First-principles data

BiInO<sub>3</sub> (bismuth indium oxide) (space group Pnma) was studied in HSE, where its theoretical band gap equals 3.74 eV.